According to DD-PBE0, single hydrogen atom at an oxygen vacancy site in amorphous In-Ga-Zn oxide, cation ratio In:Ga:Zn = 3:1:1 (mean over sites, Fermi level at the conduction band minimum, against ½O₂ and ½H₂) (remark: a learned potential made the glass; not checked against measurements; some of its traps are shallow in r2SCAN, and may ionise in a larger cell) has an energy of formation for charge state -1 of 4.43 eV. According to PBEsol ΔSCF on r2SCAN+rVV10 geometries, a surface Mo atom (bonded to 10 Mo, and to Mo of the adsorbate; level with the adsorbate-free surface's top heavy atom; one of 2 alike) beside reacted MoCl5 (split into ClMo (on Mo) and 4 × Cl (on Mo)) on clean Mo(110) (surface concentration Γ = 0.89 nm⁻²) (remark: its lab check passed, but had no case like this; other products may be lower) has a Mo 3d5/2 BE (vs. EF, one-point calibration to experiment) of 227.50 eV and a Mo 3d5/2 core-level shift with respect to the substrate line of -0.39 eV.